| compound | space group | case | theory | remark | result |
|---|---|---|---|---|---|
| CaAl2Si2-type BaCd2As2 | - | (10-11) surface plane | r2SCAN meta-GGA | - | valence band maximum below the vacuum level 3.80 eV |
| Hf3ZrO | C2/m | (001) surface plane | RPBE | on (001), with the saddle 0.08 eV below the gas | DFT-RPBE NH3 dissociation barrier starting from the gas-phase molecule 0.00 eV |